Calculated properties

With r2SCAN+rVV10, we obtain for KReO4 (space group No. 14) a net spin moment of 0.00 μB/atom. With r2SCAN+rVV10, we obtain for In2BiSe (space group P-3m1) a net spin moment of 0.00 μB/atom. With r2SCAN+U, we obtain for Ni5GeO4(BO3)2 (space group No. 62) a net spin moment of 0.00 μB/atom. Calculations on DyPdSb (space group No. 186) with r²SCAN (remark: 4f moments left out) yield a net spin moment of 0.00 μB/atom.